DFT results

DFT (r2SCAN) gives BaSrAuSi3 (Fmmm) a mean imaginary part of the interband dielectric function from 800 to 2500 nm of 14.
r²SCAN+U shifted to the HSE06 gap predicts that AgCr2O6 (P-1) has a long-wavelength refractive index of 2.40, an optical dielectric constant of 5.76, a refractive index at 589 nm of 2.80, a zero-frequency electronic birefringence Δn(0) of 0.380, a refractive-index anisotropy at 589 nm of 0.679 and an energy at which direct absorption first reaches 1 per micrometre of 1.93 eV.
r²SCAN+rVV10 gives C26H34N4O10 (P-1) a density of states effective mass for electrons of 13 m_0, a CB effective density of states at 300 K of 1.2e+21 cm⁻³, an energy difference between the first and second conduction bands of 0.01 eV, a m*_DOS,h of 15 m_0, a valence band effective density of states Nv at 300 K of 1.5e+21 cm⁻³ and an E(VB) − E(VB−1) of 0.23 eV.
DFT (r2SCAN) gives Au6Zn3Ga (P21/m) a principal component of the electric field gradient at the gallium site of 6.70 ×10²¹ V/m², an EFG asymmetry parameter η at the Ga site of 0.84, a modulus of the gallium nuclear quadrupole coupling e²Qq/h of 27.7 MHz and a frequency of the uppermost Ga NQR line of 15.4 MHz.
DFT (r2SCAN) predicts that CaMg5In2 (Immm) has a volume of 24.5 Å^3/atom.
DFT (r2SCAN) predicts that HfMo2 (I4/mmm) has an absorption cross section per unit volume of a small sphere in water from 400 to 700 nm of 8.8 μm²/μm³ and an absorption cross section per unit volume of a small sphere in water from 700 to 1350 nm of 4.7 μm²/μm³.
r²SCAN+U+rVV10 gives Ra2NiCl6 (Fm-3m) a net magnetization of 0.00 μ_B/atom.
DFT (r2SCAN) gives TaRu5Si4 (P4/mmm) (remark: metallic, and in good metals electrons carry most of the heat) a bulk/shear modulus ratio of 2.78, a longitudinal acoustic velocity of 6.33 km/s, a transverse wave speed cT of 3.12 km/s, a mean sound velocity vm of 3.50 km/s, a T_Debye of 444 K and a minimum lattice thermal conductivity of 1.3 W/m-K.